First-principles data

According to G0W0@ωB97X-D3(BJ)//ωB97X-D3(BJ), gaseous Ir(EtCp)(C2H4) (name: (ethylcyclopentadienyl)(ethylene)iridium) (remark: not checked against measurements) has a binding energy of occupied level 19 (counted from the highest, with levels of like energy grouped) of 18.6 eV, a binding energy of occupied level 20 (counted from the highest, with levels of like energy grouped) of 20.6 eV, a binding energy of occupied level 21 (counted from the highest, with levels of like energy grouped) of 22.5 eV, a binding energy of occupied level 22 (counted from the highest, with levels of like energy grouped) of 23.1 eV, a binding energy of occupied level 23 (counted from the highest, with levels of like energy grouped) of 24.9 eV and a binding energy of occupied level 24 (counted from the highest, with levels of like energy grouped) of 27.4 eV.
According to DFT-r2SCAN, an O atom (bonded to 3 In and 1 Ga; 2.67 Å from the defect) at an O vacancy holding one H (charge -1; as H on metal; the missing O was bonded to 4 In; nearest metals In at 2.2 Å, In at 2.3 Å, In at 2.5 Å, In at 2.6 Å and Ga at 3.5 Å) in amorphous In-Ga-Zn-O (In:Ga:Zn = 3:1:1) (remark: not checked against measurements; a learned potential made the glass; it may ionize in a larger cell; metals trap two of the electrons, and in HSE06 such forms are almost never as stable as charge +1; without the cell's charged background, about 0.2 eV higher per unit of positive charge; with the core hole its sign may differ) has an initial-state O 1s binding-energy shift (relative to its element's mean in the defect-free film) of 0.57 eV and an initial-state O 1s binding-energy shift (relative to the same atom without the defect) of 0.13 eV.
At the r2SCAN ΔSCF on r2SCAN+rVV10 geometries level, a surface Ge atom (bonded to 3 Ge, and to C of the adsorbate; 0.5 Å below the adsorbate-free surface's top heavy atom) beside intact adsorbed MgCp2 on clean Ge(100)-p(2×2) with buckled dimers (areal coverage of 0.78 per square nanometer) (remark: its lab check passed, but had no case like this; partly dissociated, with a bond stretched by over 18%; a 3p hole stands in for the 3d one) shows a core-level Ge 3d5/2 binding energy (from the vacuum level of the adsorbate-free surface, calibrated to one measured line) of 33.91 eV, a core-level Ge 3d5/2 binding-energy shift (relative to the substrate's own line) of 0.11 eV, an initial-state part of the Ge 3d5/2 shift (relative to the substrate's own line) of 0.03 eV and a final-state (screening) part of the Ge 3d5/2 shift (relative to the substrate's own line) of 0.08 eV.
At the DFT-HSE06 level, a La_{Hf}-Ta_{Hf} pair in orthorhombic HfO2 [Pca2_1] (charge +1, spin 1/2, about C1 symmetry, nucleus: O with 3 Hf at 2.03 to 2.15 Å, 4.54 Å from the atom with the most spin) (remark: a lower, rearranged state exists; the electron may be partly the host's own) shows a net p spin on the atom (in its PAW sphere) of 0.018 electrons.
At the DFT-r2SCAN level, a C_{Al}-Cl_{O} pair in α-Al2O3 [R-3c] (charge 0, atom: C with 2 O at 1.39 to 1.41 Å, 1 Cl at 2.01 Å and 1 Al at 2.17 Å, part of the defect) shows a Bader charge of C (ground state) of 0.90 e.
According to r2SCAN+rVV10//rev-vdW-DF2, the reaction MoCp2Cl2(g) + 5/7 (CH3)3CNH2(g) → Mo(s) + 16/7 CpH(g) + 5/7 CH3CN(g) + 2 HCl(g) (remark: this method missed its lab check, putting depositions too far uphill) has an electronic reaction energy of 3.94 eV, a reaction free energy with each gas at 1 bar (200 °C) of 1.02 eV, a reaction free energy with each gas at 1 bar (300 °C) of 0.50 eV and a reaction free energy with each gas at 1 bar (400 °C) of -0.01 eV.
At the DFT-r2SCAN level, an O atom (bonded to 1 In and 2 Zn; 3.66 Å from the defect) at an O vacancy holding one H (charge +1; as H on metal; the missing O was bonded to 2 In, 1 Ga and 1 Zn; nearest metals Ga at 1.9 Å, In at 2.3 Å, Zn at 2.5 Å, In at 2.7 Å and In at 3.9 Å) in amorphous In-Ga-Zn-O (In:Ga:Zn = 4:1:1) (remark: not checked against measurements; a learned potential made the glass; without the cell's charged background, about 0.2 eV higher per unit of positive charge; with the core hole its sign may differ) shows an initial-state O 1s binding-energy shift (relative to its element's mean in the defect-free film) of -0.50 eV and an initial-state O 1s binding-energy shift (relative to the same atom without the defect) of 0.24 eV.
According to r2SCAN on HSE06 geometries, Zn on Ga's site next to a vacancy of As in zinc-blende GaAs [F-43m] (charge +1, spin 1/2, about Cs symmetry, nucleus: As with 4 Ga at 2.45 to 2.46 Å, 6.19 Å from the atom with the most spin) (remark: this charge is never the stable one; the sign means little, as η is near 1) has a quadrupole coupling eQVzz/h of ⁷⁵As of -4.28 MHz.